First-principles data

* rhombohedral InMgO6SiY (R3, #146): PBEsol atomic volume 10.2 Å³/atom
* trigonal Cd3MgSeTe3 (P3m1, #156), +1.5% uniaxial deformation along [11-20]: PBEsol elastic strain energy 0.826 meV atom⁻¹, stress along the uniaxial loading direction (positive for tension) 0.544 GPa